Simulation summary

formula	symmetry	system	functional	result	observed
sodium oxide (Na2O)	Fm-3m	uniaxially strained by -2.4% along [111]	LDA	static dielectric constant 6.5	unstrained Na2O (Fm-3m): static permittivity 15 (at 450 MHz)
LiAgCl2	P4/mmm	-	GGA-PBEsol	lowest optical phonon at the zone centre (negative if imaginary) 50.35 cm⁻¹	-